First-principles data

r2SCAN+U run on FePdF5 [P-1, no. 2] finished: largest atom-resolved magnetic moment = 3.97 Bohr magnetons, saturation magnetization = 0.39 T
PBE+U run on LiMnFeO3 [C222] finished: largest atom-resolved magnetic moment = 4.00 Bohr magnetons, saturation magnetization = 0.00 T, ferromagnetic stabilization energy relative to the lowest competing magnetic order = -250 meV per magnetic atom
r2SCAN+U run on Mn2F5 [C2/c] finished: largest atom-resolved magnetic moment = 4.16 Bohr magnetons, saturation magnetization = 0.00 T, ferromagnetic stabilization energy relative to the lowest competing magnetic order = -5 meV per magnetic atom
PBE run on V7B6S6 [P-31m] finished: largest atom-resolved magnetic moment = 1.56 Bohr magnetons, saturation magnetization = 0.11 T, magnitude of the spin polarization at the Fermi level = 33 %, ferromagnetic stabilization energy relative to the lowest competing magnetic order = 3 meV per magnetic atom